Ba<sub>3</sub>Co(CN)<sub>3</sub> (P6<sub>3</sub>/m, hexagonal) / DFT (r2SCAN) / wavenumber ν̃ of the most intense IR line 1686 1/cm / intensity of the strongest IR band 8852 km/mol / sum of IR intensities 11961 km/mol / highest polar LO phonon frequency 1735 1/cm